Simulation summary

| Compound | Symmetry | System | Functional | Result |
|---|---|---|---|---|
| ordered Si0.5Ge0.5 | F-43m, cubic | primary knock-on germanium atom, primary knock-on atom with 4 bonds to Si, given 17.2 eV of kinetic energy along [0.32 -0.48 1], 26° from head-on with a bonded neighbor, aimed 1.1 Å wide of the Si atom 2.2 Å ahead, one 144-atom simulation at 0 K | r2SCAN molecular dynamics | E_kin of the PKA at 59.49 fs 3.05 eV; E_kin of the PKA at 92 fs 1.26 eV; E_kin of the PKA at 131.75 fs 0.18 eV; E_kin of the PKA at 201.3 fs 1.53 eV; E_kin of the PKA at 295.7 fs 0.40 eV; E_kin of the PKA at 444.75 fs 0.75 eV |
| Si3N4 | - | primary knock-on nitrogen atom, β-Si3N4 structure, on a threefold axis, bonded to 3 Si, 182-atom cell at 0 K, kicked along [-0.81 1 -0.19 -0.42], 18° from pointing at a bonded neighbour, on a line that passes 0.6 Å from the Si atom 1.6 Å ahead, one trajectory after a recoil of 32.6 eV | r2SCAN molecular dynamics | E_kin of the PKA at 2.66 fs 23.09 eV; E_kin of the PKA at 3.75 fs 13.26 eV; E_kin of the PKA at 5.68 fs 7.50 eV; E_kin of the PKA at 8.24 fs 10.68 eV; E_kin of the PKA at 11.95 fs 6.49 eV; E_kin of the PKA at 17.44 fs 3.77 eV |